Simulation summary

We ran PBEsol+D3(BJ) on Ba₃As₂S₈ (space group P3̄m1) and found that its effective mass of electrons is 0.27 m_0.
We ran DFT (r2SCAN) on Y₄Si₃GeO₁₄ (space group P2₁) and found that its effective mass of electrons is 0.63 m_0.